Computed values

When the (10-10) facet of WZ InAs (7.5 Å film) is calculated with GGA-PBE, the average nearest-neighbor distance is 2.634 angstrom, the slab thickness d between the centres of the outermost atoms is 5.695 angstrom and the minimum interatomic distance is 2.596 angstrom.